{"compound": "Mg2Si", "space_group": "Fm-3m", "system": "-0.8% uniaxial strain along [111]", "method": "DFT-PBE", "E_strain [meV atom⁻¹]": 0.523, "tension-positive uniaxial stress [GPa]": -0.950}
{"compound": "SiSn", "space_group": "No. 187", "system": "(0001) biaxial strain, ε_∥ = +2.25%, ε_⊥ = 0", "method": "DFT (r2SCAN)", "E_strain [meV atom⁻¹]": 13.29, "half-trace of the in-plane stress tensor (compression negative) [GPa]": 3.325}
{"compound": "rutile GeO2", "space_group": "No. 136", "system": "(001) biaxial strain, ε_∥ = +3%, ε_⊥ = 0", "method": "DFT-PBEsol", "E_strain [meV atom⁻¹]": 20.62, "half-trace of the in-plane stress tensor (compression negative) [GPa]": 10.92}
{"compound": "zinc-blende BP", "system": "uniaxial strain ∥ [110]: -1%", "method": "PET-MAD-S 1.6 (machine-learned potential)", "E_strain [meV atom⁻¹]": 1.324, "tension-positive uniaxial stress [GPa]": -3.737}
{"compound": "InGaN2", "space_group": "P-4m2", "system": "+2.4% uniaxial strain along [001]", "method": "SevenNet-0 (machine-learned potential)", "E_strain [meV atom⁻¹]": 3.000, "tension-positive uniaxial stress [GPa]": 2.988}
{"compound": "rhombohedral Sb", "space_group": "No. 166", "system": "uniaxial strain ∥ [1-100]: +0.5%", "method": "DFT-PBEsol", "E_strain [meV atom⁻¹]": 0.141, "tension-positive uniaxial stress [GPa]": 0.289}
{"compound": "ScInN2", "space_group": "R3m", "system": "-0.8% biaxial strain in the (0001) plane", "method": "MACE-MPA-0+D3(BJ) (machine-learned potential)", "E_strain [meV atom⁻¹]": 1.477, "half-trace of the in-plane stress tensor (compression negative) [GPa]": -1.986}
{"compound": "B6P", "space_group": "R-3m", "system": "+2.4% biaxial strain in the (0001) plane", "method": "DFT-PBEsol", "E_strain [meV atom⁻¹]": 15.04, "half-trace of the in-plane stress tensor (compression negative) [GPa]": 11.97}